Task: estimate the DFT (LDA) result for the (001) face of NaCl-type GdN (4.9 Å film).
Answer: DOS near EF (about ±0.2 eV) 0.028 states/eV per atom, spin polarization near the Fermi level 73.02 % and highest spin magnetic moment among all atomic sites 6.790 μ_B

Q: What does SevenNet-l3i5 (machine-learned potential) give for the (100) face of rutile-type O2Zr in P42/mnm, #136 (4.9 Å film)?
A: The surface energy per unit area is 1.00 J/m^2.
Experiment gives O2Zr (amorphous) a mean surface energy of 0.7 J/m² (surface enthalpy, derived from calorimetric data).